Simulation summary

compound  symmetry  system  theory  remark  result
O₄TiZr(0 0 1) slab  C2/m, no. 12  19.4 Å film  GGA-PBEsol  -  mean distance to the nearest neighbour 1.900 Å; distance between the film's outermost nuclei 19.10 Å; shortest distance between two atoms 1.620 Å
Ge2SSe  P21/m  sheet, 3 layers  WC  -  mean electron mass 0.31 m_e
Cd₂Pb₅Se₂SnTe₆  Fmmm, no. 69  -  GGA-PBEsol  -  volume 30 Å³/atom
Ge₄NbTi  F222, no. 22  -  GGA-PBEsol  -  volume 16 Å³/atom
B₂CTe  -  nanosheet  GGA-PBEsol  doubtful  work function 3.1 eV
Cu₃S₂Se₂Ta  Cmm2, no. 35  -  PET-OMat-S (machine-learned potential)  -  energy of formation -0.6 eV/atom
rhombohedral Bi2Se3  R-3m  sheet, 1 layer  HSE06@PBE  -  electron affinity 4.8 eV
MgO₂Zn(112̄0) slab  P6̄m2, no. 187  3.5 Å film  PET-OMat-S (machine-learned potential)  -  surface energy 1.0 J/m2